1. Sn3Sc (#221), non-spin-polarized: r²SCAN+rVV10 rigidity modulus 10.1 GPa, modulus of elasticity in tension 28.8 GPa
2. MoY6O12 (#148): r2SCAN rigidity modulus 71 GPa, modulus of elasticity in tension 185 GPa
3. Fe3Li2SbO8 (#186), (10-10) slab: r²SCAN+U valence band maximum below the vacuum level 5.69 eV
4. IrYO4 (#14): r2SCAN largest atomic magnetic moment 0.63 μB, Js 0.00 T, lowest energy among non-FM spin configurations, referenced to FM -42 meV per magnetic atom